Simulation summary

O$_{5}$STi in No. 15 | HSE06 | calculated band gap 4.31 eV
Ag$_{3}$CsDy$_{2}$Te$_{5}$ in No. 63 | r2SCAN+rVV10 | shear modulus 20 GPa | Young's modulus 51 GPa